Br3INV (space group P-1)
functional: r2SCAN+D3(BJ)
remark: doubtful: it relaxed to a cell whose proportions differ from the given one's by over 8%
harmonic average of the effective mass of holes over crystal directions: 1.464 m_e
G_VRH: 6.47 GPa
Hill Young's modulus EH: 16.75 GPa
Poisson's ratio (Hill): 0.294

AgCsPo (space group P4/nmm)
functional: DFT (r2SCAN)
remark: doubtful
harmonic average of the effective mass of holes over crystal directions: 0.483 m_e

NaIn3P2Te2 (space group P-4m2)
functional: DFT (r2SCAN)
harmonic average of the effective mass of holes over crystal directions: 0.880 m_e

Al7N3Sb4 (space group R3)
functional: AM05
harmonic average of the effective mass of holes over crystal directions: 0.859 m_e

Al4BaO9Sr2 (space group R-3m)
functional: DFT (r2SCAN)
remark: doubtful
harmonic average of the effective mass of holes over crystal directions: 1.095 m_e

Cl4K2S (space group I4/mmm)
functional: WC
remark: doubtful
harmonic average of the effective mass of holes over crystal directions: 5.710 m_e

CsPRb2 (space group Fm-3m)
functional: DFT-PBEsol
harmonic average of the effective mass of holes over crystal directions: 0.801 m_e
G_VRH: 7.18 GPa
Hill Young's modulus EH: 18.68 GPa
elastic tensor component C11: 20.83 GPa
elastic tensor component C12: 12.98 GPa

Cl2F4PtRb2 (space group I4/mmm)
functional: r2SCAN-L
remark: doubtful
harmonic average of the effective mass of holes over crystal directions: 2.296 m_e